Relaxed structures from a DFT study of Mg on In's site next to a vacancy of In in In2O3 (Ia-3)

They can include metastable forms and reference structures, such as a clean host or a free molecule. Learned potentials proposed many of the starting structures, and made any amorphous part.

A periodic cell (In62MgO96, charge -3, net moment 1 μB), relaxed in DD-r2SCAN (23.2% exact exchange):
159
Lattice="-10.079 0 10.079 -10.079 0 -10.079 0 -10.079 -10.079" pbc="T T T"
O -8.875 -8.956 -16.676
O -11.652 -8.822 -16.205
In -10.088 -7.552 -15.471
In -7.569 -9.735 -15.112
O -13.537 -8.9 -13.991
O -8.98 -8.512 -13.927
O -11.182 -6.585 -13.934
O -6.229 -8.969 -13.552
In -9.74 -10.076 -12.591
In -4.681 -10.07 -12.563
In -12.602 -7.554 -12.596
In -7.562 -7.548 -12.602
In -10.446 -5.019 -12.601
O -11.266 -8.958 -11.622
O -8.897 -6.13 -11.641
O -14.016 -8.528 -11.259
O -3.932 -8.504 -11.285
O -6.147 -6.59 -11.274
O -11.181 -3.452 -11.337
O -8.528 -8.878 -11.185
O -11.658 -6.213 -11.197
In -10.095 -7.527 -10.419
In -12.6 -9.733 -10.074
Mg -2.588 -9.678 -10.149
In -7.538 -5.39 -10.082
In -12.628 -4.661 -10.033
In -5.019 -7.579 -9.751
In -15.101 -7.549 -9.713
In -10.053 -2.604 -9.746
O -11.508 -1.039 -9.249
O -16.675 -8.896 -8.97
O -6.609 -8.879 -8.976
O -13.53 -6.292 -8.964
O -3.472 -6.22 -8.973
O -8.422 -3.855 -8.961
O -14.176 -3.658 -9.012
O -1.095 -8.586 -8.89
O -11.175 -8.526 -8.886
O -8.953 -6.607 -8.897
O -11.136 -4.062 -8.706
O -3.848 -8.969 -8.575
O -13.925 -9.01 -8.515
O -16.299 -6.158 -8.5
O -6.21 -6.155 -8.527
O -8.905 -1.117 -8.527
In -5.351 -10.069 -7.566
In -17.631 -7.551 -7.552
In -7.557 -7.559 -7.561
In -2.525 -7.606 -7.593
In -4.692 -5.053 -7.559
In -9.754 -5.036 -7.566
In -12.596 -7.566 -7.548
In -14.739 -4.986 -7.529
In -7.564 -2.519 -7.544
In -10.437 -0.01 -7.524
O -8.902 -8.966 -6.596
O -11.261 -6.158 -6.574
O -1.199 -6.133 -6.622
O -16.378 -3.927 -6.629
O -6.215 -3.94 -6.591
O -14.054 -0.922 -6.403
O -16.23 -8.537 -6.218
O -6.171 -8.498 -6.221
O -14.004 -6.676 -6.228
O -3.933 -6.606 -6.237
O -3.483 -3.853 -6.153
O -8.956 -3.501 -6.222
O -11.63 -8.903 -6.141
O -18.607 -6.22 -6.141
O -8.52 -6.23 -6.148
O -11.021 -1.384 -6.122
O -6.601 -1.193 -6.138
O -13.755 -3.981 -5.955
In -10.081 -7.555 -5.373
In -15.073 -2.484 -5.42
In -5.039 -2.526 -5.377
In -2.517 -5.389 -5.054
In -17.63 -4.671 -5.059
In -12.575 -0.379 -5.074
In -7.563 -9.74 -5.042
In -12.614 -5.375 -5.028
In -7.558 -4.706 -5.037
In -15.11 -7.566 -4.69
In -5.02 -7.59 -4.702
In -10.082 -2.51 -4.705
O -1.572 -3.839 -3.966
O -13.559 -8.899 -3.936
O -16.68 -6.221 -3.945
O -6.591 -6.236 -3.929
O -11.607 -3.861 -3.909
O -16.237 -3.456 -3.863
O -6.149 -3.486 -3.86
O -3.946 -1.546 -3.861
O -8.502 -1.182 -3.909
O -8.967 -8.52 -3.847
O -11.186 -6.602 -3.839
O -14.007 -1.586 -3.776
O -6.221 -8.984 -3.477
O -13.932 -6.172 -3.452
O -3.855 -6.158 -3.5
O -18.973 -3.934 -3.493
O -8.881 -3.935 -3.477
O -11.267 -1.116 -3.41
In -15.455 -5.023 -2.551
In -12.591 -7.578 -2.5
In -7.55 -7.568 -2.512
In -10.408 -5.049 -2.513
In -5.373 -5.038 -2.519
In -17.633 -2.512 -2.534
In -12.593 -2.53 -2.511
In -7.555 -2.521 -2.513
In -2.531 -2.483 -2.503
In -14.755 -0.016 -2.523
O -11.271 -8.97 -1.557
O -3.839 -3.925 -1.633
O -6.239 -1.101 -1.562
O -8.882 -6.162 -1.548
O -13.926 -3.946 -1.545
O -16.303 -1.102 -1.548
O -6.133 -6.604 -1.182
O -11.178 -3.491 -1.175
O -19.035 -1.578 -1.186
O -8.974 -1.553 -1.179
O -8.511 -8.903 -1.102
O -11.621 -6.225 -1.091
O -16.665 -3.851 -1.123
O -6.611 -3.857 -1.125
O -13.559 -1.2 -1.063
O -3.485 -1.157 -1.091
In -10.097 -7.601 -0.325
In -15.122 -2.522 -0.341
In -5.015 -2.505 -0.331
In -7.538 -5.384 0.012
In -12.595 -4.702 0.002
In -17.647 -0.355 0.01
In -7.556 -0.334 0.001
In -10.081 -2.516 0.342
O -8.534 -3.853 1.093
O -11.639 -1.189 1.109
O -8.974 -6.599 1.187
O -14.019 -3.482 1.192
O -16.223 -1.559 1.198
O -6.166 -1.531 1.181
O -8.907 -1.101 1.55
O -11.275 -3.925 1.558
In -9.741 -5.039 2.515
In -12.604 -2.52 2.517
In -7.564 -2.511 2.511
In -15.467 -0.001 2.523
In -10.422 0.001 2.523
O -13.938 -1.115 3.479
O -9.015 -3.476 3.838
O -11.197 -1.556 3.844
O -6.673 -1.188 3.921
In -12.61 -0.342 5.038
In -10.091 -2.521 5.381
O -8.545 -1.178 6.16
O -11.275 -1.096 6.578
In -9.762 -0.002 7.583

A periodic cell (In62MgO96, net moment 2 μB), relaxed in r2SCAN:
159
Lattice="-10.1569 0 10.1569 -10.1569 0 -10.1569 0 -10.1569 -10.1569" pbc="T T T"
In -10.436 -10.073 -17.719
O -8.902 -9.039 -16.776
O -11.696 -8.961 -16.291
In -10.153 -7.598 -15.563
In -7.614 -9.808 -15.233
O -13.671 -8.944 -14.112
O -9.049 -8.583 -14.031
O -11.274 -6.664 -14.023
O -6.326 -9.046 -13.69
In -4.775 -10.119 -12.786
In -14.888 -10.146 -12.69
In -9.814 -10.149 -12.707
In -12.696 -7.612 -12.69
In -7.622 -7.611 -12.687
In -10.51 -5.077 -12.713
O -11.352 -9.044 -11.731
O -8.966 -6.19 -11.718
O -4.095 -8.67 -11.463
O -11.301 -3.475 -11.392
O -8.587 -8.967 -11.279
O -14.11 -8.582 -11.344
O -6.18 -6.675 -11.339
O -11.737 -6.253 -11.264
In -10.159 -7.612 -10.503
In -12.695 -9.814 -10.157
In -12.712 -4.677 -10.205
In -7.566 -5.477 -10.147
In -9.998 -2.698 -9.946
In -5.008 -7.719 -9.818
In -15.235 -7.614 -9.816
O -13.663 -6.231 -9.052
O -16.806 -8.969 -9.033
O -6.688 -8.982 -9.033
O -11.281 -8.581 -8.969
O -9.055 -6.642 -8.956
O -3.499 -6.263 -9.046
O -8.534 -3.929 -9.022
O -0.998 -8.634 -8.853
O -14.106 -3.482 -8.927
O -9.128 -1.178 -8.651
O -14.042 -9.034 -8.586
O -16.439 -6.195 -8.598
O -6.26 -6.228 -8.577
O -11.337 -3.798 -8.616
O -3.982 -8.95 -8.422
In -2.523 -7.671 -7.67
In -15.574 -10.152 -7.601
In -10.51 -10.153 -7.613
In -5.429 -10.14 -7.595
In -17.772 -7.611 -7.626
In -12.693 -7.614 -7.625
In -7.615 -7.62 -7.616
In -14.915 -5.114 -7.597
In -9.811 -5.075 -7.615
In -4.73 -5.1 -7.612
In -7.617 -2.54 -7.597
In -12.736 -2.658 -7.478
O -8.97 -9.035 -6.664
O -11.373 -6.151 -6.684
O -1.195 -6.216 -6.659
O -14.026 -1.165 -6.652
O -16.442 -3.966 -6.647
O -6.273 -3.958 -6.631
O -11.276 -1.552 -6.403
O -16.34 -8.577 -6.285
O -14.117 -6.66 -6.284
O -3.945 -6.636 -6.251
O -9.055 -3.493 -6.284
O -11.726 -8.951 -6.194
O -6.229 -8.572 -6.24
O -18.74 -6.28 -6.199
O -8.599 -6.262 -6.195
O -3.514 -3.867 -6.186
O -6.652 -1.199 -6.188
O -13.71 -3.936 -6.132
In -10.161 -7.614 -5.421
In -15.266 -2.537 -5.403
In -5.048 -2.527 -5.373
In -7.62 -9.797 -5.075
In -2.53 -5.433 -5.096
In -17.785 -4.745 -5.073
In -7.612 -4.739 -5.075
In -12.717 -0.32 -5.087
In -12.701 -5.468 -5.038
In -15.239 -7.611 -4.741
In -5.079 -7.598 -4.73
In -10.162 -2.542 -4.746
O -13.686 -8.956 -4.028
O -16.809 -6.281 -3.957
O -11.732 -3.868 -3.987
O -1.561 -3.921 -3.989
O -8.585 -1.201 -3.965
O -9.008 -8.573 -3.912
O -11.287 -6.647 -3.895
O -6.635 -6.255 -3.949
O -16.339 -3.53 -3.877
O -6.195 -3.491 -3.868
O -14.119 -1.558 -3.89
O -3.919 -1.586 -3.739
O -11.346 -1.114 -3.566
O -6.263 -9.031 -3.493
O -14.043 -6.222 -3.488
O -3.867 -6.161 -3.468
O -19.104 -3.969 -3.501
O -8.968 -3.967 -3.517
Mg -2.466 -2.673 -2.712
In -17.744 -2.54 -2.567
In -7.622 -2.542 -2.553
In -12.725 -7.69 -2.473
In -7.62 -7.619 -2.537
In -15.571 -5.102 -2.518
In -10.513 -5.108 -2.538
In -5.399 -5.052 -2.532
In -12.696 -2.539 -2.549
O -11.252 -8.946 -1.725
O -8.98 -6.227 -1.578
O -14.038 -3.951 -1.574
O -3.89 -3.763 -1.559
O -16.41 -1.128 -1.568
O -6.134 -1.164 -1.518
O -6.181 -6.634 -1.197
O -11.262 -3.491 -1.214
O -19.151 -1.585 -1.233
O -8.997 -1.565 -1.202
O -8.553 -8.982 -1.127
O -11.749 -6.263 -1.112
O -16.808 -3.893 -1.11
O -6.712 -3.924 -1.13
O -13.656 -1.195 -1.124
O -2.759 -0.878 -0.566
In -10.223 -7.71 -0.344
In -5.227 -2.678 -0.268
In -15.241 -2.542 -0.341
In -7.675 -5.473 -0.013
In -12.7 -4.73 0.001
In -17.777 -0.337 -0.018
In -7.616 -0.341 0.013
In -10.158 -2.542 0.343
O -2.172 -0.931 0.5
O -8.59 -3.892 1.114
O -11.735 -1.194 1.119
O -9.055 -6.671 1.185
O -14.135 -3.489 1.207
O -16.408 -1.564 1.202
O -6.222 -1.597 1.222
O -11.36 -3.952 1.569
O -8.976 -1.126 1.568
In -9.828 -5.096 2.525
In -12.703 -2.533 2.551
In -7.653 -2.543 2.564
O -14.042 -1.107 3.564
O -9.055 -3.524 3.888
O -11.271 -1.568 3.881
O -6.644 -1.192 3.965
In -12.659 -0.361 5.134
In -10.171 -2.553 5.437
O -8.575 -1.201 6.179
O -11.362 -1.189 6.674
In -9.831 -0.001 7.577

A periodic cell (In62MgO96, charge -1, net moment 1 μB), relaxed in r2SCAN:
159
Lattice="-10.1569 0 10.1569 -10.1569 0 -10.1569 0 -10.1569 -10.1569" pbc="T T T"
In -10.464 -10.065 -17.744
O -8.912 -9.043 -16.779
O -11.704 -8.952 -16.291
In -10.154 -7.601 -15.568
In -7.61 -9.805 -15.232
O -13.672 -8.954 -14.118
O -9.044 -8.581 -14.031
O -11.275 -6.668 -14.027
O -6.31 -9.048 -13.686
In -4.741 -10.106 -12.752
In -14.89 -10.15 -12.696
In -12.694 -7.628 -12.695
In -7.61 -7.616 -12.683
In -10.507 -5.091 -12.716
O -11.349 -9.066 -11.733
O -8.963 -6.203 -11.724
O -4.096 -8.615 -11.474
O -11.265 -3.558 -11.402
O -8.581 -8.975 -11.281
O -14.112 -8.594 -11.345
O -6.191 -6.655 -11.333
O -11.737 -6.299 -11.265
In -10.154 -7.624 -10.505
In -12.693 -9.819 -10.156
In -12.709 -4.722 -10.203
In -7.587 -5.453 -10.148
In -10.098 -2.633 -9.936
In -5.008 -7.701 -9.819
In -15.235 -7.625 -9.813
O -13.655 -6.282 -9.052
O -16.806 -8.976 -9.03
O -6.694 -8.971 -9.037
O -11.274 -8.593 -8.967
O -9.057 -6.641 -8.96
O -3.502 -6.24 -9.044
O -8.571 -3.9 -9.041
O -14.154 -3.577 -8.922
O -0.992 -8.587 -8.841
O -14.04 -9.058 -8.582
O -16.436 -6.206 -8.591
O -6.27 -6.207 -8.578
O -11.358 -3.864 -8.61
O -9.123 -1.16 -8.643
O -4.001 -8.909 -8.401
In -2.524 -7.651 -7.668
In -5.432 -10.131 -7.6
In -17.778 -7.615 -7.629
In -12.691 -7.629 -7.619
In -7.616 -7.61 -7.618
In -14.909 -5.124 -7.594
In -9.824 -5.069 -7.627
In -4.735 -5.088 -7.61
In -12.768 -2.596 -7.587
In -7.632 -2.54 -7.611
O -8.969 -9.03 -6.663
O -11.366 -6.172 -6.68
O -14.046 -1.149 -6.65
O -1.195 -6.199 -6.649
O -16.442 -3.973 -6.641
O -6.276 -3.947 -6.63
O -11.289 -1.55 -6.424
O -16.34 -8.575 -6.282
O -14.112 -6.66 -6.279
O -9.057 -3.492 -6.285
O -11.722 -8.961 -6.187
O -6.235 -8.564 -6.237
O -3.947 -6.618 -6.247
O -18.74 -6.281 -6.197
O -8.598 -6.252 -6.2
O -13.687 -3.909 -6.16
O -3.518 -3.858 -6.183
O -6.656 -1.2 -6.19
In -10.159 -7.609 -5.418
In -15.253 -2.544 -5.412
In -5.045 -2.517 -5.359
In -7.619 -9.797 -5.073
In -12.695 -5.443 -5.056
In -2.532 -5.417 -5.082
In -17.781 -4.743 -5.073
In -7.612 -4.732 -5.075
In -12.717 -0.328 -5.104
In -10.165 -2.532 -4.762
In -15.232 -7.612 -4.735
In -5.078 -7.595 -4.731
O -13.672 -8.947 -4.025
O -16.804 -6.281 -3.958
O -11.725 -3.858 -3.984
O -1.569 -3.905 -3.972
O -8.578 -1.202 -3.962
O -9.001 -8.567 -3.913
O -11.282 -6.624 -3.9
O -6.634 -6.248 -3.945
O -16.337 -3.523 -3.874
O -6.189 -3.492 -3.867
O -14.116 -1.561 -3.89
O -3.913 -1.579 -3.72
O -11.343 -1.109 -3.576
O -6.261 -9.028 -3.492
O -14.038 -6.201 -3.499
O -3.869 -6.181 -3.471
O -19.098 -3.976 -3.506
O -8.963 -3.954 -3.518
In -9.831 -10.151 -2.567
Mg -2.44 -2.631 -2.614
In -17.754 -2.539 -2.561
In -12.693 -2.534 -2.553
In -9.805 0.001 -2.554
In -12.718 -7.666 -2.475
In -7.619 -7.612 -2.533
In -15.57 -5.097 -2.519
In -10.505 -5.095 -2.538
In -5.388 -5.05 -2.52
In -7.603 -2.542 -2.54
O -11.23 -8.902 -1.746
O -8.967 -6.207 -1.575
O -14.036 -3.946 -1.573
O -3.869 -3.83 -1.569
O -16.413 -1.124 -1.567
O -6.133 -1.147 -1.523
O -6.176 -6.636 -1.192
O -11.259 -3.475 -1.212
O -19.162 -1.581 -1.228
O -8.992 -1.567 -1.199
O -8.544 -8.973 -1.121
O -11.741 -6.238 -1.11
O -16.806 -3.885 -1.111
O -6.671 -3.895 -1.111
O -13.655 -1.197 -1.125
O -2.966 -1.447 -0.491
In -10.22 -7.695 -0.342
In -5.122 -2.614 -0.277
In -15.242 -2.537 -0.343
In -7.65 -5.45 -0.011
In -12.698 -4.715 0.003
In -17.788 -0.343 -0.014
In -7.601 -0.347 0.011
In -10.152 -2.537 0.347
O -2.096 -1.436 0.509
O -8.587 -3.884 1.116
O -11.733 -1.197 1.123
O -9.041 -6.652 1.18
O -14.132 -3.474 1.209
O -16.407 -1.566 1.201
O -6.207 -1.589 1.222
O -11.357 -3.946 1.572
O -8.969 -1.123 1.569
In -9.823 -5.092 2.527
In -12.702 -2.529 2.559
In -7.637 -2.542 2.559
In -15.578 -0.002 2.561
In -10.504 0 2.551
O -14.042 -1.103 3.577
O -9.052 -3.518 3.886
O -11.27 -1.57 3.885
O -6.646 -1.192 3.967
In -12.655 -0.366 5.152
In -10.175 -2.558 5.445
O -8.574 -1.199 6.183
O -11.347 -1.183 6.679

A periodic cell (In62MgO96, charge -3, net moment 1 μB), relaxed in r2SCAN:
159
Lattice="-10.1569 0 10.1569 -10.1569 0 -10.1569 0 -10.1569 -10.1569" pbc="T T T"
O -8.951 -9.029 -16.808
O -11.744 -8.902 -16.339
In -10.168 -7.616 -15.594
In -7.628 -9.811 -15.231
O -13.639 -8.971 -14.099
O -9.049 -8.578 -14.036
O -11.269 -6.638 -14.044
O -6.276 -9.038 -13.656
In -9.814 -10.154 -12.688
In -4.716 -10.147 -12.659
In -12.699 -7.612 -12.693
In -7.621 -7.607 -12.7
In -10.528 -5.055 -12.694
O -11.351 -9.024 -11.713
O -8.967 -6.179 -11.733
O -3.955 -8.575 -11.367
O -6.197 -6.643 -11.36
O -11.272 -3.473 -11.415
O -8.592 -8.949 -11.272
O -14.122 -8.591 -11.345
O -11.749 -6.256 -11.282
In -10.173 -7.586 -10.501
In -12.697 -9.807 -10.152
Mg -2.602 -9.767 -10.226
In -7.6 -5.427 -10.16
In -12.724 -4.69 -10.107
In -15.217 -7.607 -9.787
In -5.058 -7.64 -9.829
In -10.153 -2.589 -9.81
O -11.591 -1.004 -9.304
O -14.281 -3.677 -9.075
O -16.805 -8.966 -9.039
O -6.66 -8.949 -9.043
O -1.104 -8.66 -8.968
O -11.264 -8.59 -8.957
O -9.024 -6.655 -8.967
O -13.634 -6.334 -9.03
O -3.495 -6.272 -9.041
O -8.5 -3.88 -9.032
O -11.239 -4.063 -8.753
O -14.034 -9.076 -8.579
O -3.876 -9.042 -8.646
O -16.425 -6.207 -8.564
O -6.256 -6.203 -8.594
O -8.959 -1.125 -8.582
In -10.503 -10.156 -7.614
In -5.392 -10.146 -7.623
In -2.55 -7.672 -7.649
In -17.771 -7.613 -7.613
In -12.693 -7.624 -7.607
In -7.616 -7.614 -7.621
In -9.832 -5.066 -7.629
In -4.726 -5.093 -7.619
In -14.852 -5.025 -7.587
In -7.618 -2.542 -7.606
In -10.523 -0.028 -7.583
O -8.972 -9.031 -6.651
O -1.209 -6.19 -6.678
O -16.501 -3.955 -6.679
O -11.348 -6.203 -6.631
O -6.26 -3.971 -6.645
O -14.159 -0.938 -6.462
O -16.358 -8.602 -6.266
O -6.22 -8.561 -6.269
O -14.111 -6.727 -6.274
O -3.961 -6.66 -6.284
O -9.022 -3.525 -6.268
O -11.721 -8.971 -6.19
O -18.751 -6.269 -6.191
O -8.586 -6.274 -6.2
O -3.507 -3.886 -6.201
O -11.12 -1.414 -6.169
O -6.651 -1.202 -6.187
O -13.852 -4.006 -6.011
In -15.191 -2.505 -5.463
In -10.158 -7.61 -5.418
In -5.077 -2.546 -5.419
In -7.622 -9.814 -5.083
In -12.714 -5.415 -5.068
In -2.535 -5.433 -5.093
In -17.768 -4.708 -5.098
In -7.617 -4.742 -5.077
In -12.674 -0.388 -5.113
In -15.228 -7.626 -4.726
In -5.06 -7.649 -4.737
In -10.158 -2.529 -4.739
O -13.664 -8.97 -3.966
O -16.811 -6.268 -3.975
O -6.643 -6.283 -3.959
O -1.586 -3.872 -3.992
O -9.035 -8.583 -3.88
O -11.276 -6.653 -3.873
O -11.699 -3.892 -3.937
O -16.364 -3.482 -3.895
O -6.197 -3.512 -3.891
O -3.975 -1.559 -3.891
O -8.565 -1.19 -3.936
O -14.112 -1.601 -3.81
O -6.267 -9.053 -3.504
O -14.042 -6.221 -3.477
O -3.885 -6.207 -3.526
O -19.122 -3.962 -3.517
O -8.951 -3.964 -3.503
O -11.352 -1.126 -3.434
In -15.576 -5.063 -2.57
In -17.771 -2.532 -2.552
In -12.689 -7.637 -2.521
In -7.607 -7.627 -2.534
In -10.49 -5.089 -2.534
In -5.415 -5.077 -2.538
In -12.689 -2.55 -2.529
In -7.612 -2.54 -2.532
In -2.552 -2.504 -2.522
In -14.867 -0.017 -2.543
O -11.36 -9.039 -1.572
O -8.952 -6.212 -1.564
O -14.034 -3.976 -1.558
O -3.872 -3.954 -1.644
O -16.425 -1.112 -1.562
O -6.283 -1.112 -1.573
O -6.182 -6.657 -1.191
O -11.265 -3.518 -1.182
O -19.18 -1.588 -1.192
O -9.04 -1.567 -1.186
O -8.573 -8.972 -1.115
O -11.712 -6.274 -1.102
O -16.794 -3.882 -1.133
O -6.664 -3.889 -1.134
O -13.661 -1.208 -1.074
O -3.506 -1.167 -1.096
In -10.172 -7.661 -0.338
In -15.236 -2.542 -0.345
In -5.054 -2.525 -0.333
In -7.598 -5.428 0.011
In -12.691 -4.74 0.003
In -17.78 -0.359 0.009
In -7.613 -0.337 0.002
In -10.158 -2.537 0.346
O -8.599 -3.886 1.105
O -11.73 -1.197 1.119
O -9.047 -6.655 1.193
O -14.123 -3.511 1.2
O -16.344 -1.574 1.205
O -6.215 -1.545 1.19
O -11.36 -3.955 1.573
O -8.978 -1.112 1.564
In -9.816 -5.08 2.535
In -12.7 -2.54 2.537
In -7.623 -2.531 2.531
In -15.587 -0.002 2.542
O -14.045 -1.126 3.505
O -9.084 -3.504 3.87
O -11.284 -1.569 3.876
O -6.725 -1.194 3.95
In -12.707 -0.344 5.077
In -10.17 -2.541 5.424
O -8.61 -1.186 6.208
O -11.361 -1.107 6.631
In -9.837 -0.002 7.641
